Calculated properties

When RhZrGe [Pnma] is calculated with r2SCAN+rVV10, the E_f is -1.02 eV/atom.
When Zr₂Ho₃Sb₃ [P6₃/mcm] is calculated with r2SCAN+rVV10, the modulus of rigidity (G) is 54 GPa and the modulus of elasticity in tension is 135 GPa.
We ran r2SCAN on the (10-10) surface of Hf3SnN2 [P63/mmc] (remark: on (10−10), next to Hf and Sn) and found that its kinetic barrier to dissociative adsorption of N₂ gas with the r2SCAN meta-GGA is 0.37 eV, its N₂ dissociation barrier relative to the adsorbed molecule at the r2SCAN level is 1.52 eV and its ETS(N₂ dissociation, r²SCAN) is 0.37 eV.
When Mg₂SeS [R3̄m] is calculated with r2SCAN+rVV10, the crystal density is 3.51 g/cc, the energy relative to competing phases is 13 meV atom⁻¹ and the cohesive energy of the solid is 3.93 eV/atom.